Task: estimate the r2SCAN result for N-site-doped GaN (P63mc, [Sn]/([Sn]+[N]) = 6.25%, N_Sn = 2.7×10²¹ cm⁻³) (periodic array of neutral dopants, at the undoped r2SCAN lattice, no spin-orbit coupling) (remark: not checked against measurements).
Answer: share of the conduction band edge on Sn 0.9 % and spin splitting of the conduction band edge (minority minus majority) 0.020 eV

Task: estimate the r2SCAN result for InAlP2 (P-4m2) with Sn on 12.5% of the In sites (1.4×10²¹ cm⁻³) (ordered alloy, periodic array of neutral dopants, at the undoped r2SCAN lattice, no spin-orbit coupling) (remark: not checked against measurements).
Answer: share of the conduction band edge on Sn 10 % and spin splitting of the conduction band edge (minority minus majority) 0.005 eV

Q: What does HSE06 on r²SCAN geometries give for N-site-doped GaN (P63mc, [Sn]/([Sn]+[N]) = 2.78%, N_Sn = 1.2×10²¹ cm⁻³) (periodic array of neutral dopants, at the undoped r2SCAN lattice, no spin-orbit coupling) (remark: not checked against measurements)?
A: The share of the conduction band edge on Sn is 1.0 % and the spin splitting of the conduction band edge (minority minus majority) is 0.013 eV.